Simulation summary

Task: estimate the r2SCAN and PBEsol+U result for rhombohedral Gd6IrO12 (R-3, #148).
Answer: static dielectric constant κ 22